DFT results

[r2SCAN, initial state alone] zirconium tin nitride Zr₂SnN (P6₃/mmc), element: N: average N 1s binding energy in the initial-state approximation = 397.66 eV, range of initial-state N 1s binding energies across sites = 0.00 eV